First-principles data

HSE06 run on trigonal As2 O8 Pb1 Ti1 [No. 147], on the lattice of BaTiAs2O8 finished: onset energy of strong light absorption (abs. coeff. 10/μm) = 4.653 eV, 589 nm reflectivity = 12.45 %, n at 589 nm = 2.090, k at 589 nm = 0.000, n at 193 nm = 2.146, k at 193 nm = 0.953
TASK run on KBaHgSb [F-43m] finished: onset energy of strong light absorption (abs. coeff. 10/μm) = 1.966 eV, 589 nm reflectivity = 49.63 %, n at 589 nm = 5.149, n at 193 nm = 2.031, k at 193 nm = 0.846
HSE06 run on rhombohedral Bi1 Ca2 O6 Os1 [No. 148], -2% biaxial strain in the (0001) plane finished: onset energy of strong light absorption (abs. coeff. 10/μm) = 2.549 eV, 589 nm reflectivity = 21.14 %, n at 589 nm = 2.696, k at 589 nm = 0.113, n at 193 nm = 2.193, k at 193 nm = 0.855
rev-vdW-DF2 run on trigonal Hf2 S5 Se1 Ti1 [No. 156], on the lattice of Hf2SnS5Se finished: onset energy of strong light absorption (abs. coeff. 10/μm) = 1.508 eV, 589 nm reflectivity = 44.03 %, n at 589 nm = 3.809, k at 589 nm = 2.023, n at 193 nm = 1.929, k at 193 nm = 1.720
DD-RSH-CAM run on wolframite InTaO4 [P2/c] finished: onset energy of strong light absorption (abs. coeff. 10/μm) = 6.636 eV, 589 nm reflectivity = 10.97 %, n at 589 nm = 1.990, k at 589 nm = 0.000, n at 193 nm = 2.641, k at 193 nm = 0.021
mBJ run on monoclinic B2 Cu2 S3 Se1 [No. 7] finished: onset energy of strong light absorption (abs. coeff. 10/μm) = 3.187 eV, 589 nm reflectivity = 24.14 %, n at 589 nm = 2.932, k at 589 nm = 0.000, n at 193 nm = 2.600, k at 193 nm = 0.928
r2SCAN run on YLuN2 [P-3m1], at 8 GPa finished: onset energy of strong light absorption (abs. coeff. 10/μm) = 1.137 eV, 589 nm reflectivity = 26.00 %, n at 589 nm = 2.807, n at 193 nm = 2.462, k at 193 nm = 0.983
r²SCAN-L run on SrBiO3 [P21/c] finished: onset energy of strong light absorption (abs. coeff. 10/μm) = 1.213 eV, 589 nm reflectivity = 11.82 %, n at 589 nm = 1.975, k at 589 nm = 0.329, n at 193 nm = 1.750, k at 193 nm = 1.435
rSCAN run on orthorhombic Br3 Cl4 Cs4 I1 Sr2 [No. 38] finished: onset energy of strong light absorption (abs. coeff. 10/μm) = 5.791 eV, n at 193 nm = 2.140
B3PW91 run on α-V2O5 [Pmmn] finished: onset energy of strong light absorption (abs. coeff. 10/μm) = 4.438 eV, 589 nm reflectivity = 15.27 %, n at 589 nm = 2.283, k at 589 nm = 0.000, n at 193 nm = 2.346, k at 193 nm = 1.691; vs experimental value: refractive index 2.42
mTASK run on orthorhombic Al3 As3 In1 P1 [No. 38] finished: onset energy of strong light absorption (abs. coeff. 10/μm) = 3.653 eV, 589 nm reflectivity = 21.88 %, n at 589 nm = 2.758, k at 589 nm = 0.000, n at 193 nm = 2.333, k at 193 nm = 2.695
PBEsol run on monoclinic Mg1 Pb1 Sn1 Te3 [No. 15], C2 order with 71% unlike pairs (remark: doubtful: a label or description may not fit the structure that was computed) finished: onset energy of strong light absorption (abs. coeff. 10/μm) = 1.023 eV, 589 nm reflectivity = 60.80 %, n at 589 nm = 4.959, k at 589 nm = 3.885, n at 193 nm = 1.143, k at 193 nm = 2.182
r2SCAN run on tetragonal Se2 Sr2 Te1 [No. 139] finished: onset energy of strong light absorption (abs. coeff. 10/μm) = 2.192 eV, 589 nm reflectivity = 29.56 %, n at 589 nm = 3.338, k at 589 nm = 0.368, n at 193 nm = 1.728, k at 193 nm = 1.687
HSE06+D3 run on orthorhombic Se2 Si1 [No. 72], at 4 GPa finished: onset energy of strong light absorption (abs. coeff. 10/μm) = 3.851 eV, 589 nm reflectivity = 19.32 %, n at 589 nm = 2.569, k at 589 nm = 0.000, n at 193 nm = 2.953, k at 193 nm = 1.634
HSE06 run on Pb5ZnS3Te3 [P3m1], on the lattice of Pb5CdS3Te3 finished: onset energy of strong light absorption (abs. coeff. 10/μm) = 1.803 eV, 589 nm reflectivity = 48.37 %, n at 589 nm = 5.341, k at 589 nm = 1.084, n at 193 nm = 1.192, k at 193 nm = 1.811
r2SCAN run on orthorhombic Ba1 O7 Si2 Zn2 [No. 63] finished: onset energy of strong light absorption (abs. coeff. 10/μm) = 5.793 eV, 589 nm reflectivity = 6.930 %, n at 589 nm = 1.715, k at 589 nm = 0.000, n at 193 nm = 1.935, k at 193 nm = 0.249
r2SCAN run on monoclinic Br2 Pb3 Te2 [No. 12] finished: onset energy of strong light absorption (abs. coeff. 10/μm) = 2.039 eV, 589 nm reflectivity = 39.61 %, n at 589 nm = 4.311, k at 589 nm = 0.589, n at 193 nm = 0.904, k at 193 nm = 1.188
HSE06 run on tetragonal In1 O1 [No. 92] finished: onset energy of strong light absorption (abs. coeff. 10/μm) = 3.717 eV, 589 nm reflectivity = 11.24 %, n at 589 nm = 2.009, k at 589 nm = 0.000, n at 193 nm = 1.575, k at 193 nm = 0.913
mBJ run on TiSHI [R3m] finished: onset energy of strong light absorption (abs. coeff. 10/μm) = 1.701 eV, 589 nm reflectivity = 36.23 %, n at 589 nm = 3.910, k at 589 nm = 0.644, n at 193 nm = 1.535, k at 193 nm = 1.338
HSE06 run on trigonal F6 Hf1 Mg1 [No. 163] finished: onset energy of strong light absorption (abs. coeff. 10/μm) = 10.21 eV, 589 nm reflectivity = 2.997 %, n at 589 nm = 1.419, k at 589 nm = 0.000, n at 193 nm = 1.494, k at 193 nm = 0.000
HSE06 run on LiNbO3-type ZnGeO3 finished: onset energy of strong light absorption (abs. coeff. 10/μm) = 5.009 eV, 589 nm reflectivity = 10.59 %, n at 589 nm = 1.965, k at 589 nm = 0.000, n at 193 nm = 2.193, k at 193 nm = 0.295
vdW-DF2 run on BaAlCuS3 [Cmcm] finished: onset energy of strong light absorption (abs. coeff. 10/μm) = 2.316 eV, 589 nm reflectivity = 27.07 %, n at 589 nm = 3.152, k at 589 nm = 0.222, n at 193 nm = 2.455, k at 193 nm = 2.103
r²SCANh run on rhombohedral La1 Na3 Te3 [No. 148] finished: onset energy of strong light absorption (abs. coeff. 10/μm) = 3.476 eV, 589 nm reflectivity = 17.08 %, n at 589 nm = 2.409, k at 589 nm = 0.000, n at 193 nm = 1.804, k at 193 nm = 1.872
HSE06 run on Sc2Se3 [Pnma] finished: onset energy of strong light absorption (abs. coeff. 10/μm) = 1.948 eV, 589 nm reflectivity = 34.00 %, n at 589 nm = 3.703, k at 589 nm = 0.569, n at 193 nm = 1.486, k at 193 nm = 2.022
PBEsol run on tetragonal O8 Si2 Sn1 Zr1 [No. 82], +1.5% biaxial strain in the (001) plane finished: onset energy of strong light absorption (abs. coeff. 10/μm) = 3.600 eV, 589 nm reflectivity = 14.82 %, n at 589 nm = 2.252, k at 589 nm = 0.000, n at 193 nm = 2.575, k at 193 nm = 0.648
MGGAC run on cation-ordered rock-salt Li3NbO4 finished: onset energy of strong light absorption (abs. coeff. 10/μm) = 5.183 eV, 589 nm reflectivity = 11.58 %, n at 589 nm = 2.032, k at 589 nm = 0.000, n at 193 nm = 1.981, k at 193 nm = 1.437
evGW0@r²SCAN run on rhombohedral Mg1 S4 Te2 Zn5 [No. 146] finished: onset energy of strong light absorption (abs. coeff. 10/μm) = 4.381 eV, 589 nm reflectivity = 17.44 %, n at 589 nm = 2.434, k at 589 nm = 0.000, n at 193 nm = 2.983, k at 193 nm = 1.628
r2SCAN run on monoclinic Cl4 Cs1 K2 Tl1 [No. 10], +1.5% biaxial strain in the (010) plane, other dimensions held finished: onset energy of strong light absorption (abs. coeff. 10/μm) = 4.896 eV, 589 nm reflectivity = 7.056 %, n at 589 nm = 1.723, k at 589 nm = 0.000, n at 193 nm = 1.428, k at 193 nm = 0.695
r²SCAN+D4 run on monoclinic N6 Zn1 [No. 5] finished: onset energy of strong light absorption (abs. coeff. 10/μm) = 4.313 eV, 589 nm reflectivity = 11.47 %, n at 589 nm = 2.025, k at 589 nm = 0.000, n at 193 nm = 1.450, k at 193 nm = 2.257
PBEsol0 run on InAlW2O8 [P-3m1] finished: onset energy of strong light absorption (abs. coeff. 10/μm) = 6.156 eV, 589 nm reflectivity = 8.982 %, n at 589 nm = 1.856, k at 589 nm = 0.000, n at 193 nm = 2.448, k at 193 nm = 0.579
r2SCAN run on monoclinic In1 Lu1 Sr2 Te4 [No. 10] finished: onset energy of strong light absorption (abs. coeff. 10/μm) = 2.126 eV, 589 nm reflectivity = 30.47 %, n at 589 nm = 3.399, k at 589 nm = 0.451, n at 193 nm = 1.095, k at 193 nm = 2.105
HSE06+D3 run on AuS2Cl [C2221], -1% uniaxial strain along [100] finished: onset energy of strong light absorption (abs. coeff. 10/μm) = 1.989 eV, 589 nm reflectivity = 36.46 %, n at 589 nm = 3.857, k at 589 nm = 0.831, n at 193 nm = 2.072, k at 193 nm = 0.867